Simulation summary

compound, symmetry, method, result, experiment
Y₂CoAs, #38, DFT (r2SCAN), "electrons per atom (filled shells, As 4p) 4.0; band centre from the Fermi level (filled shells, As 4p) -3.51 eV", -
TlPbCuAs2S5, P-1, DFT (r2SCAN), energy above hull 14 meV/atom; cohesive energy 3.29 eV/atom; density 5.40 g/cm³; formation energy with spin-orbit coupling -0.324 eV/atom, "density = 5.71 g/cm³ (wallisite, calculated from X-ray cell)"
Na₆FeS₄, #186, DFT (r2SCAN), nearest neighbours (Fe–S) 2.35 Å; nearest neighbours (Na–S) 2.74 Å, -
DyCr2Ge2, I4/mmm, DFT (r2SCAN), resistivity times mean free path along worst axis 25.9 ×10⁻¹⁶ Ω m², -
CuHf₂F₁₁, #15, DFT (r2SCAN), electron effective mass 5.10 m_e, -
CrFeB, #46, DFT (r2SCAN), plasma frequency 2.16 eV; rms Fermi velocity 2.13 ×10⁵ m/s; resistivity times mean free path 23.8 ×10⁻¹⁶ Ω m²; lowest plasma frequency 1.85 eV; highest plasma frequency 2.64 eV; resistivity times mean free path along best axis 16.4 ×10⁻¹⁶ Ω m², -
Y2TiPt3Ga4, P-4m2, DFT (r2SCAN), reflectance (450 nm) 46 %; reflectance (550 nm) 57 %; reflectance (633 nm) 57 %; reflectance (650 nm) 58 %, -
Ir₅PtAl₆, #65, DFT (r2SCAN), colour CIELAB (L*) 75; colour CIELAB (a*) 2; colour CIELAB (b*) 5; colour CIELAB (C*) 5, -
LaIn₂Bi, #123, r2SCAN+rVV10, unscreened plasma energy of free electrons 6.25 eV; least unscreened plasma energy over polarisations 5.95 eV; lowest plasmon 10.89 eV; plasmonic quality −ε1/ε2 at 633 nm 0.96; sunlight absorbed by an opaque piece 28 %; daylight through a 10 nm film 27 %, -
Pr3NiGa10, Pmmm, DFT (r2SCAN), elastic constant (C11) 174 GPa; elastic constant (C12) 38.2 GPa; elastic constant (C13) 50.4 GPa; elastic constant (C22) 134 GPa; elastic constant (C23) 49.5 GPa; elastic constant (C33) 182 GPa, -
ScNi3Si2, P6/mmm, DFT (r2SCAN), magnetisation 0.11 T; spin polarisation at Fermi level 12 %, -
Rb₃H₃As₂O₈, #1, DFT (r2SCAN), "electrons per atom (filled shells, Rb 4p) 6.0; band centre from the valence band top (filled shells, Rb 4p) -8.38 eV; electrons per atom (filled shells, H 1s) 0.4; band centre from the valence band top (filled shells, H 1s) -6.50 eV; electrons per atom (filled shells, As 4s) 0.5; band centre from the valence band top (filled shells, As 4s) -8.06 eV", -